Simulation summary

[PBEsol] LaAgOSe (space group P4/nmm): ΔH_f = -2.06 eV per atom